DFT results

W3Mo2 [C2/m], (001) surface, 5.0 Å film | EAM (force field) | surface energy: 2.6 J/m²
ε-AuSn₂, (1 0 0) face, 3.5 Å thick film | LDA (remark: doubtful: it includes the strain energy of another functional's geometry) | surface energy: 0.8 J/m²
MoN [P6₃/mmc], (101̄0) face, 4.9 Å thick film | PBEsol | surface energy: 2.2 J/m²
Ta₂BP [R3̄m], (112̄0) face, 8.3 Å thick film | SevenNet-l3i5 (machine-learned potential) | surface energy: 2.1 J/m²
fluorite CdF₂, (1 1 1) face, 19.0 Å thick film | PBEsol (remark: doubtful: it includes the strain energy of another functional's geometry) | surface energy: 0.6 J/m²
PtSn₄ [Ccce], (1 1 0) face, 8.4 Å thick film | r2SCAN | surface energy: 0.6 J/m²
Nb [Im-3m], (110) surface, 13.8 Å film | LDA | surface energy: 2.4 J/m²; vs experiment: Nb (Im-3m): mean surface energy = 2.1 J/m² (high temperature, printed temperature unit doubtful)
FeCu₃ [P4/mmm], (1 1 0) face, 7.2 Å thick film | SevenNet-l3i5 (machine-learned potential) | surface energy: 1.7 J/m²
Ta₂O₅ [Cmmm], (0 1 0) face, 6.6 Å thick film | PW91 (remark: doubtful: it includes the strain energy of another functional's geometry) | surface energy: 0.6 J/m²
B2 RuAl [Pm3̄m], (1 1 0) face, 8.4 Å thick film | PET-MAD-S 1.6 (machine-learned potential) | surface energy: 2.4 J/m²
LiAsSe₂ [C2/m], (1 1 0) face, 5.4 Å thick film | PET-MAD-S 1.6 (machine-learned potential) | surface energy: 0.1 J/m²
SnPbGe2 [Pmn21], (100) surface, 8.8 Å film | r²SCAN+D3(BJ) (remark: doubtful: it includes the strain energy of another functional's geometry) | surface energy: 0.8 J/m²
ZnSnO₃ [C2/m], (0 0 1) face, 7.6 Å thick film | WC (remark: doubtful: it includes the strain energy of another functional's geometry) | surface energy: 1.0 J/m²
In2GaSb3 [Imm2], (010) surface, 13.5 Å film | LDA (remark: doubtful: it includes the strain energy of another functional's geometry) | surface energy: 0.5 J/m²
CoCu [R3̄m], (112̄0) face, 3.7 Å thick film | SevenNet-0 (machine-learned potential) | surface energy: 2.0 J/m²
zinc-blende GaP [F-43m], (110) surface, 3.8 Å film | SCAN (remark: doubtful: it includes the strain energy of another functional's geometry) | surface energy: 0.7 J/m²; vs experiment: surface energy = 0.94 J/m² ((110) face, fracture energy, fracture experiments)
α-Cr, (1 1 1) face, 11.4 Å thick film | r²SCAN+rVV10 (remark: doubtful: it includes the strain energy of another functional's geometry) | surface energy: 4.1 J/m²; vs experiment: Cr (Im-3m): mean surface energy = 2.3 J/m² (solid at melting point)
Al₂AsSb [R3m], (112̄0) face, 8.4 Å thick film | WC (remark: doubtful: it includes the strain energy of another functional's geometry) | surface energy: 0.6 J/m²
chalcopyrite-type CuInTe₂, (1 1 0) face, 4.3 Å thick film | PBEsol (remark: doubtful: it includes the strain energy of another functional's geometry) | surface energy: 0.4 J/m²
CoNiGeSi [P21], (001) surface, 13.8 Å film | LDA (remark: doubtful: it includes the strain energy of another functional's geometry) | surface energy: 1.5 J/m²
rock-salt SnTe [Fm-3m], (110) surface, 13.6 Å film | LDA (remark: doubtful: it includes the strain energy of another functional's geometry) | surface energy: 0.4 J/m²
MoSi₂C₃ [Imm2], (0 1 0) face, 9.6 Å thick film | r2SCAN (remark: doubtful: it includes the strain energy of another functional's geometry) | surface energy: 1.7 J/m²
KFe₂As₂ [I4/mmm], (1 0 1) face, 3.6 Å thick film | PET-OMat-S (machine-learned potential) | surface energy: 0.8 J/m²
CdSb [Pbca], (0 1 0) face, 12.4 Å thick film | MACE-MPA-0 (machine-learned potential) | surface energy: 0.3 J/m²
InVC₂ [R3m], (112̄0) face, 10.2 Å thick film | rSCAN (remark: doubtful: it includes the strain energy of another functional's geometry) | surface energy: 1.7 J/m²
Au [Fm-3m], (111) surface, 16.5 Å film | WC (remark: doubtful: it includes the strain energy of another functional's geometry) | surface energy: 0.9 J/m²; vs experiment: Au (Fm-3m): mean surface energy = 1.39 J/m² (at melting point)
L1₁-ordered PtCu, (101̄0) face, 3.9 Å thick film | LDA (remark: doubtful: it includes the strain energy of another functional's geometry) | surface energy: 2.6 J/m²
Al₅InP₆ [Cm], (0 1 0) face, 11.7 Å thick film | PBE (remark: doubtful: it includes the strain energy of another functional's geometry) | surface energy: 0.9 J/m²
HfNi₃ [P6₃/mmc], (0001) face, 10.7 Å thick film | PBEsol (remark: doubtful: it includes the strain energy of another functional's geometry) | surface energy: 2.3 J/m²
zinc-blende CdSe [F4̄3m], (1 1 0) face, 12.9 Å thick film | SevenNet-0+D3(BJ) (machine-learned potential) | surface energy: 0.5 J/m²
KAlF₄ [I4̄m2], (1 0 0) face, 18.3 Å thick film | PBE+D3(BJ) | surface energy: 0.3 J/m²
Zn₅SSe₃Te [Imm2], (0 1 0) face, 8.0 Å thick film | PBEsol | surface energy: 0.4 J/m²